DFT results

compound & system & method & remark & result \\
\hline
reaction in water of the OH⁻ anion with the silicon nitride model compound Si(OH)$_{3}$-NHSiH$_{3}$ to break the Si–N bond & 4 extra explicit H2O, [etchant] = 1 M, associative alternative to the lowest pathway found & ωB97M-V/SMD//B3LYP-D4 & this method missed its lab check; ωB97M-V's Si-N barriers are far below those from measured etch rates & largest free energy barrier at 25 °C measured from the reactants or any preceding minimum 67.6 kJ mol⁻¹ \\
amorphous mixed oxide of indium, gallium and zinc in the atomic proportions 1:4:1 & O atom (bonded to 3 Ga; 2.29 Å from the defect) at an O vacancy (charge 0; the missing O was bonded to 1 In and 3 Ga; nearest metals Ga at 1.5 Å, Ga at 2.0 Å, Ga at 2.4 Å, In at 2.5 Å and Ga at 3.2 Å) & DFT-r2SCAN & not checked against measurements; a learned potential made the glass; with the core hole its sign may differ & initial-state O 1s core-level shift (CLS) from the mean O binding energy in the defect-free film -0.07 eV; initial-state O 1s core-level binding energy shift relative to the same atom in the defect-free structure 0.43 eV \\